Computed values

[rev-vdW-DF2] monoclinic GeNiPtSi (P2_1, monoclinic): density of electronic states g(E) within roughly 0.4 eV on either side of the Fermi level = 0.311 states/eV per atom
[DFT (LDA)] tetragonal BS3Sc (I-4m2, tetragonal) (remark: doubtful): density of electronic states g(E) within roughly 0.4 eV on either side of the Fermi level = 0.185 states/eV per atom
[DFT (LDA)] rhombohedral Bi2Te3 (R-3m, rhombohedral) (remark: doubtful: the gap is so narrow that the bands may be crossed or inverted): computed minimum direct energy gap = 0.139 eV; vs measured: smallest direct gap = 0.18 eV
[r2SCAN+D3(BJ)-ATM] WSTe (R3m), sheet, 1 layer: computed minimum direct energy gap = 1.676 eV